1. gaseous Ga(allyl)2, name: bis(allyl)gallium: G0W0@ωB97X-D3(BJ)//ωB97X-D3(BJ) (remark: not checked against measurements) vertical ionization energy from occupied level 7 (counted from the HOMO, degenerate levels as one) 11.4 eV, vertical ionization energy from occupied level 8 (counted from the HOMO, degenerate levels as one) 12.5 eV, vertical ionization energy from occupied level 9 (counted from the HOMO, degenerate levels as one) 13.2 eV, vertical ionization energy from occupied level 10 (counted from the HOMO, degenerate levels as one) 13.7 eV, vertical ionization energy from occupied level 11 (counted from the HOMO, degenerate levels as one) 14.4 eV, vertical ionization energy from occupied level 12 (counted from the HOMO, degenerate levels as one) 14.5 eV
2. P21/c monoclinic phase of Hf0.5Zr0.5O2 with K dopants at 6.25% of cation sites and charge-neutralizing O vacancies at 4.69% of sites, stress-free, one quasi-random Hf15Zr15K2O61 cell: DFT (r2SCAN) ⟨ε^S⟩, static relative permittivity 18.4, ε_min^S (static, smallest principal value) 15.8, intermediate principal low-frequency dielectric constant at constant strain, ionic plus electronic 19.6, maximum principal static dielectric constant, strain-clamped 19.8